GdMn4Al8 (I4/mmm): theory against experiment

Lattice constant c: calculated: PBE+U 5.047 Å | experiment: 5.119 Å (CeMn4Al8 type)
Lattice constant a: calculated: PBE+U 8.861 Å | experiment: 8.887 Å (CeMn4Al8 type)